{"compound": "orthorhombic Ca4Al3Si", "space_group": "#25", "method": "LDA", "electronic density of states near the Fermi level (within about 0.4 eV) [states/eV per atom]": 0.627}
{"compound": "TiZnIn2", "space_group": "P4/mmm", "system": "Li substituting for Zn, 1 in 8", "method": "PBEsol", "electronic density of states near the Fermi level (within about 0.4 eV) [states/eV per atom]": 0.399}
{"compound": "orthorhombic BaInSb", "space_group": "#62", "system": "Si_Sb, 1 in 8", "method": "HSE06", "remark": "doubtful: it includes the strain energy of another functional's geometry", "substitutional energy [eV]": 1.51}
{"compound": "(110)-oriented monoclinic InHBr surface", "space_group": "#12", "system": "12.7 Å film", "method": "PBEsol", "z_max − z_min of the slab's atomic positions [angstrom]": 10.93, "minimum interatomic distance [angstrom]": 0.765}
{"compound": "Na2MnSnSe4", "space_group": "P-4", "system": "neutral Cu interstitial, 32-atom cell, from the pure elements", "method": "rMS-RPBEl", "remark": "doubtful: it includes the strain energy of another functional's geometry", "defect formation energy [eV]": 1.24}
{"compound": "tetragonal Nb3Mn2Ru", "space_group": "#123", "method": "r²SCAN", "electronic density of states near the Fermi level (within about 0.4 eV) [states/eV per atom]": 0.659}
{"compound": "orthorhombic ZrCuGe", "space_group": "#62", "system": "Hf_Zr, 1 in 8", "method": "r²SCAN", "electronic density of states near the Fermi level (within about 0.4 eV) [states/eV per atom]": 0.403}
{"compound": "tetragonal YPd6Sb", "space_group": "#123", "method": "PET-OMAD-S (machine-learned potential)", "cell volume per atom [Å3/atom]": 16.2}